Calculated properties

According to r²SCAN+rVV10, a Cl atom (in ClMoO2; bonded to Mo) of reacted MoO2Cl2 (split into ClMoO2 (on Si) and Cl (on Si)) on (2×2) adatom and rest-atom reconstruction of bare Si(111) (coverage 0.65 per nm²) (remark: the real surface's full reconstruction is left out; other products may be lower) has a chlorine–molybdenum bond length of 2.27 Å and a Δz above the uppermost heavy atom of the adsorbate-free surface of 2.0 Å.

According to rev-vdW-DF2, NH3 adsorbed on Mo(110) precovered with 1.7 acac per nm² (1.75 nm² cell, acac: acetylacetonate) (remark: the search may have missed a lower arrangement of the layer) has a shortest N–Mo bond length between adsorbate and surface of 2.29 Å and a maximum N-H bond length within the adsorbate of 1.03 Å.

At the transition-state theory on ωB97M-V//r²SCAN+rVV10 level, the reaction O-InCl2* + H2O → O-InCl(OH)* + HCl (co-reactant's ligand exchange; following O-H* + InCl3 → O-InCl2* + HCl; the grafted In is bonded to one O and two OH of the surface) on β-Ga₂O₃(010), hydroxylated, terminal OH 5.8 nm⁻², bridging OH 5.8 nm⁻² (1.37 nm² cell) (remark: r2SCAN+rVV10 missed its lab check on barriers; the barrier may be largely the molecule's release from another site; the products lie above the transition state) shows a log10 of the rate constant in s⁻¹ from the adsorbed state at 300 °C of 3.2 and a log10 of the rate constant in s⁻¹ from the adsorbed state at 400 °C of 4.6.

At the r²SCAN molecular dynamics level, the recoil ejection of HfCl4 from the surface of initially bare amorphous HfO₂ surface with O replaced by 2 Cl (2.5 per nm²) (kick along the outward normal to the group HfCl4 as a whole with ligands that it shared with its neighbours, which has 2 Hf-O and 4 Cl-Hf bonds to the surface and whose Hf lies 2.38 Å below the highest atom, 1.19 nm² cell at 0 K, one trajectory after a recoil of 12.88 eV) (remark: may be off, as the trajectory didn't conserve energy well; a learned potential made the glass) shows a max. displacement in the slab as the HfCl₄ group gets clear of 2.53 Å.

According to transition-state theory on HSE06-D3(BJ)//r²SCAN+rVV10 with a CCSD(T) cluster correction, the etch step (*O)3SiCl + H2O(g) → (*O)2SiCl(OH) + *OH (H2O breaking the Si-O back bond) on α-cristobalite SiO2(101) with 4.9 Cl per nm² (1.63 nm² cell) (remark: r2SCAN+rVV10 missed its lab check on barriers) has a log base 10 of the number of barrier crossings per second per open site from the gas at 25 °C and 1 Torr of -20.2, a log base 10 of the number of barrier crossings per second per open site from the gas at 250 °C and 1 Torr of -10.6, a log base 10 of the number of barrier crossings per second per open site from the gas at 600 °C and 1 Torr of -5.4 and a log10 of the rate constant in s⁻¹ for reaction from the adsorbed state at 25 °C of -13.3.

According to r²SCAN with semicore states, the 36 In atoms in amorphous indium zinc oxide with an atomic In:Zn ratio of 1:1 (defect-free, quenched sample 7) (remark: such values missed their lab check, which had only other elements; a learned potential made the glass) has an absolute indium-115 quadrupolar coupling C_Q averaged over all indium atoms of 219 MHz, a mean absolute value of C_Q (e²qQ/h) for ¹¹⁵In in the 21 InO5 polyhedra of 225 MHz and a mean absolute value of C_Q (e²qQ/h) for ¹¹⁵In in the 13 InO6 polyhedra of 208 MHz.

At the DD-RSH-CAM level, K at an interstitial site (Kᵢ) in cubic ordered Mg₀.₇₅Cd₀.₂₅Te (space group P4̄3m, cubic) (an ordered alloy) (remark: the carriers may be the host's own; a lower state may be missing; a further charge may be stable; this method missed its lab check) shows a single stable charge state of the dopant of 1 e.

According to optB86b-vdW on r²SCAN geometries, substitutional Fe on the C site (FeC) in cubic titanium(IV) carbide (TiC) (space group Fm3̄m, cubic) (remark: not checked against measurements) has a Fe impurity formation energy, referenced to bulk Fe and diamond of 4.57 eV.